Calculated properties

formula  symmetry  system  theory  remark  result
monolayer SnS2 on a polar monolayer of CuInP2Se6  -  √3×√3 on 1×1 cells, rotated by 30°, the polar layer strained to fit, the polar layer's dipole away from SnS2, which lies on its side without the Cu  HSE06 on r2SCAN+rVV10 geometries  not checked against measurements  theoretical band gap 1.43 eV
In-Ga-Zn oxide (amorphous, 3:1:1 metal atomic ratio)  -  O atom (bonded to 2 In, 1 Ga and 1 Zn; 3.83 Å from the defect) at interstitial H (charge -1; as a hydroxyl; nearest metals In at 2.5 Å, Zn at 2.7 Å, In at 2.7 Å, In at 2.8 Å and Zn at 3.1 Å)  LAK on r2SCAN geometries  such values missed their lab check; a learned potential made the glass; it may ionize in a larger cell; metals trap two of the electrons, and in HSE06 such forms are almost never as stable as charge +1  quadrupole coupling C_Q of ¹⁷O -1.92 MHz
pseudomorphic Pt on Ir(100)  -  1 monolayer  r2SCAN+rVV10  -  work function 5.63 eV; shortest distance from the first layer to substrate Ir 2.71 Å; Bader charge per atom of the first layer -0.14 e; magnitude of the top layer's Hirshfeld spin moment per atom 0.00 μB; top layer's d-band centre relative to the Fermi level -2.69 eV
amorphous SiO2 with 4.1 OH/nm²  -  gain peak (mostly the antisymmetric deformation of CH3 bonded to N) in the infrared difference spectrum (after less before, reacting groups only, field normal to the surface, 20 cm-1 line width) of the step O-H* + O-Hf(NEtMe)3* → (O)2Hf(NEtMe)2* + HNEtMe (earlier: Hf(NEtMe)4 binds at O-H and loses NEtMe as HNEtMe), 1.5 nm² cell  r2SCAN+rVV10  such values missed their lab check in r2SCAN+rVV10; one small patch, and a learned potential made the glass; the product may have lower forms  harmonic wavenumber 1457 cm-1
hydrogen interstitial defect in a-In-Ga-O, In/Ga = 3/1  -  180-atom sample no. 1  HISS  a learned potential made the glass; the activation energy is too high, to judge by measurements; the highest saddle's energy is only estimated  long-range migration barrier from the deepest site (charge +1) 1.44 eV
low-density a-InGaZnO4 model with ρ = 5.53 g·cm⁻³  -  O atom (bonded to 3 In and 1 Ga; 3.80 Å from the defect) at interstitial H (charge +1; as a hydroxyl; nearest metals Zn at 2.4 Å, Ga at 2.5 Å, Ga at 2.5 Å, In at 2.6 Å and In at 3.0 Å)  LAK on r2SCAN geometries  such values missed their lab check; a learned potential made the glass  quadrupole coupling C_Q of ¹⁷O 2.50 MHz
AlN(0001) with NH2 and NH3 coadsorbed on first-layer Al at fractional coverages of 0.75 and 0.25, respectively  -  etch step *Al + *NH2 + HCl(g) → *Al-Cl + NH3(g) (HCl turning NH2 into NH3), 1.00 nm² cell  RPBE//r2SCAN+rVV10  not checked against measurements; a higher saddle may lie on the way; a lower path may exist; the polar slab has an unscreened field; the saddle covers only a later part of the step; the saddle covers only part of the step; the saddle may be that of another motion  reverse barrier (from the adsorbed products) 1.33 eV
clean (100) surface of TiN  -  reaction MoOCl4 → MoOCl3* + Cl* at a full inhibitor layer of ethanol (bound by EtOH → C2H5O* + ½ H2; 6.7 per nm²), 1.78 nm² cell  r2SCAN+rVV10  -  Bader charge of the reacting Ti atom at the transition state 1.94 e; Bader charge of the reacting Mo atom at the transition state 2.13 e; Bader charge of the reacting Cl atom at the transition state -0.72 e
monoclinic HfO2  P21/c  S on O's site, on the O site with 3 Hf neighbours at a mean 2.08 Å, net spin 1 μB at charge +1 and 0 μB at charge 0  r2SCAN meta-GGA  it has rearranged away from the named sites; one charge is never the lowest (negative U)  mass-weighted displacement ΔQ between the charge states (+1/0) 2.74 amu^½ Å; largest displacement of an atom between the charge states (+1/0) 0.32 Å
amorphous WO3 with 4.1 OH per nm² (a model of tungsten's native oxide)  -  reaction [C4H12NSi]H* + MoCl5 → [C4H12NSi]MoCl4* + HCl at a full inhibitor layer of bis(dimethylamino)dimethylsilane (bound by SiMe2(NMe2)2 + 2 H* → SiC4H13N* + C2H7N; 2.0 per nm²), less one molecule per cell,, 1.46 nm² cell, gas at 10 Pa  transition-state theory on optB88-vdW//r2SCAN+rVV10  not checked against measurements; from a constrained structure, not a true saddle; one patch of a glass that a learned potential made; with estimated vibrations  log10 of the net rate per site in s⁻¹, ignoring competing reactions (250 °C) -21.1; log10 of the net rate per site in s⁻¹, ignoring competing reactions (400 °C) -13.7; log10 of the net rate per site in s⁻¹, ignoring competing reactions (550 °C) -10.9
amorphous In-Zn oxide (In:Zn = 2:1)  -  In atom (with a share of the trapped electrons; neighbours O at 2.16, 2.16 and 2.18 Å; nearest metal Zn at 2.70 Å; 1.69 Å from the defect) at an O vacancy (charge 0; the missing O was bonded to 2 In and 2 Zn; nearest metals In at 1.7 Å, Zn at 2.2 Å, In at 2.4 Å, Zn at 2.6 Å and Zn at 3.3 Å)  r2SCAN meta-GGA  not checked against measurements; a learned potential made the glass; with the core hole its sign may differ  initial-state In 1s binding-energy shift (relative to its element's mean in the defect-free film) 0.53 eV; initial-state In 1s binding-energy shift (relative to the same atom without the defect) 0.35 eV
Ir cluster with 3 atoms on Mo(110)  -  lowest form found, unreacted with the surface  DFT (PBEsol)  the same calculation in r2SCAN+rVV10 missed its lab check  binding energy per atom against isolated adatoms (positive if bound) 0.17 eV; energy to detach one atom as an isolated adatom 0.38 eV; energy per atom relative to the bulk metal 0.07 eV; binding energy per atom against free atoms (positive if bound) 8.30 eV
TaN(001)/amorphous Al2O3/TaN(001) with an excess of 4.8 O atoms nm⁻²  -  N atom (bonded to 5 Ta at 2.06 to 2.26 Å; in the electrode's outer plane) in a stack  r2SCAN meta-GGA  one small model of the interface; the stack has a lower, rebuilt form  Bader charge of N (ground state) -1.76 e
Si(001)-(2×1)-Cl surface  -  reaction SiH4(g) + Cl* → SiH3* + HCl(g) (exchange with a surface group; the two bonds swap partners) at a surface Ge atom next to Si, 2.36 nm² cell  RPBE//r2SCAN+rVV10  not checked against measurements; other bonds change too  reaction energy (from the separated reactants to the separated products) 0.34 eV; reaction energy (from the separated reactants to the adsorbed products, before desorption) 1.23 eV
diamond cubic Si  Fd-3m  Te on Si's site next to a vacancy of Si, net spin 2 μB at charge 0 and 1 μB at charge -1  r2SCAN meta-GGA  the spin is unsure; this method missed its lab check  transition level above valence band (0/-1) 0.71 eV; transition level below conduction band (0/-1) 0.06 eV
sapphire (Al2O3)  -  interstitial Ca, in the lowest form on its migration path  HSE06 hybrid DFT  not checked against measurements  relaxation volume (charge +2, Fermi level at the valence band top) 22.9 Å³; relaxation volume (charge +2, Fermi level at the conduction band bottom) 39.3 Å³
gaseous YI2(OH)  -  name: hydroxodiiodoyttrium  ωB97M-V//ωB97X-D3(BJ)  not checked against measurements; probably a little low, as the bonds to iodine come out too short  vertical electron affinity 1.05 eV; anion vertical detachment energy 1.33 eV
In-Ga-Zn oxide (amorphous, 4:2:3 metal atomic ratio)  -  O atom (bonded to 2 In, 1 Ga and 1 Zn; 3.04 Å from the defect) at interstitial H (charge -1; as H on metal; nearest metals Zn at 1.8 Å, In at 1.9 Å, Zn at 3.0 Å, Zn at 3.1 Å and In at 3.2 Å)  LAK on r2SCAN geometries  such values missed their lab check; a learned potential made the glass; usually not the lowest form at this charge  quadrupole coupling C_Q of ¹⁷O 2.44 MHz
cubic HfN  Fm-3m, No. 225  random distribution of nitrogen vacancies, 12.0 per 100 lattice sites, or 24% of the N sites, atoms at rest, averaged over directions  PBEsol + Kubo-Greenwood  not checked against measurements  residual resistivity 133 μΩ cm; residual resistivity per defect concentration 11 μΩ cm per % of sites
gas-phase dissociative electron attachment e⁻ + AlCl2(NHtBu) → AlCl2 + NHtBu⁻  -  -  B2GP-PLYP-D3(BJ)//ωB97X-D3(BJ)  not checked against measurements  thermochemical threshold energy at 0 K 3.58 eV
4H-SiC  -  interstitial O adjacent to Mg at the Si position, 4H polytype, charge -2, C1 symmetry, local vibrational mode: the highest of 2 found about its light atoms, mainly a stretch of C-O  r2SCAN meta-GGA  -  isotope shift of the harmonic wavenumber (¹⁸O in place of ¹⁶O at the defect's O) -32.7 cm-1; isotope shift of the harmonic wavenumber (¹³C in place of ¹²C at a C 1.41 Å from the defect's O) -19.8 cm-1
Ru(10-15) with adsorbed CH3C(CH2)C(C)CH2  -  -  RPBE//rev-vdW-DF2  the same calculation in rev-vdW-DF2 missed its lab check  formation energy (against CH4(g) and H2(g)) 5.81 eV
ZnO  -  missing O atom adjacent to N at the O position, charge +2, spin 1/2, about Cs symmetry, nucleus: Zn with 1 N at 1.88 Å and 2 O at 1.89 Å, 1.88 Å from the atom with the most spin  DD-PBE0 on HSE06 geometries  -  quadrupole coupling eQVzz/h of ⁶⁷Zn 67.8 MHz; net spin on the atom (in its Voronoi cell) 0.012 electrons
the gas-phase protolysis MnCp2 + N2H4 → Mn(NH2NH)Cp + CpH  -  -  transition-state theory with Eckart tunneling on PBE0-D3(BJ)//ωB97X-D3(BJ)  the same calculation in ωB97M-V missed its lab check on rates; a ground state's spin is unsure  log10 of the rate constant in cm³ molecule⁻¹ s⁻¹ (100 °C, high-pressure limit) -22.5; log10 of the rate constant in cm³ molecule⁻¹ s⁻¹ (200 °C, high-pressure limit) -20.7; log10 of the rate constant in cm³ molecule⁻¹ s⁻¹ (300 °C, high-pressure limit) -19.5; log10 of the rate constant in cm³ molecule⁻¹ s⁻¹ (400 °C, high-pressure limit) -18.6
SiF3N(CH3)2 on Ni-terminated δ-Ni2Si(100), indexed with b < a < c  -  -  rev-vdW-DF2  this method missed its lab check on binding energies  harmonic free energy of adsorption at 10 Pa (200 °C) 0.31 eV; harmonic free energy of adsorption at 10 Pa (300 °C) 0.59 eV; harmonic free energy of adsorption at 10 Pa (400 °C) 0.87 eV
reaction TiF2(OH)2(g) + e⁻ → TiF(OH)2(g) + F⁻(g)  -  -  r2SCAN-D4//ωB97X-D3(BJ)  not checked against measurements  thermochemical threshold energy at 0 K 2.75 eV
gas-phase dissociative electron attachment e⁻ + MoCl4(OMe) → MoCl3(OMe) + Cl⁻  -  -  PBE0-D3(BJ)//ωB97X-D3(BJ)  not checked against measurements  thermochemical threshold energy at 0 K -1.14 eV
gaseous Sc(NH2)2  -  name: diamidoscandium  ωB97X-D3(BJ)  -  Sc-N distance (center to ligand) 1.976 Å; N-Sc-N angle 123 degrees
In-Ga-Zn oxide (amorphous, 2:3:1 metal atomic ratio)  -  O atom (of a hydroxyl; neighbours Ga at 1.91 Å (which has 4 O), Ga at 1.98 Å (5 O), In at 2.50 Å (6 O); H at 0.983 Å; 0.98 Å from the defect) at interstitial H (charge +1; as a hydroxyl; nearest metals Ga at 2.4 Å, Ga at 2.5 Å, Ga at 2.8 Å, Ga at 2.8 Å and In at 3.2 Å)  r2SCAN meta-GGA  such values missed their lab check; a learned potential made the glass; the sign means little, as η is near 1  quadrupole coupling C_Q of ¹⁷O -5.07 MHz; field-gradient asymmetry η 0.94
dissociative electron ionisation of isolated FeH(CO)2 (products: FeH(CO), CO⁺, 2 e⁻)  -  -  r2SCAN-D4//ωB97X-D3(BJ)  not checked against measurements; a ground state's spin is unsure  thermochemical threshold energy at 0 K 14.79 eV
gas-phase ion-pair formation e⁻ + MgCl(NHtBu) → Mg(NHtBu)⁺ (rearranged) + Cl⁻ + e⁻  -  -  PBE0-D3(BJ)//ωB97X-D3(BJ)  not checked against measurements  thermochemical threshold energy at 0 K 7.91 eV
isolated neutral Cu–Kr atom pair  -  lowest electronic state found, head-on collision, by centre-of-mass energy  scalar-relativistic ωB97M-V  not checked against measurements  distance of closest approach (at 1 eV) 2.059 Å; distance of closest approach (at 3 eV) 1.810 Å; distance of closest approach (at 10 eV) 1.541 Å; distance of closest approach (at 30 eV) 1.291 Å; distance of closest approach (at 100 eV) 1.021 Å; distance of closest approach (at 300 eV) 0.804 Å